Simulation summary

Task: estimate the ωB97X-D3(BJ) result for gaseous MoClBr3⁻ (quartet, anion of: tribromochloromolybdenum).
Answer: largest Br–Mo–Cl bond angle 113 degrees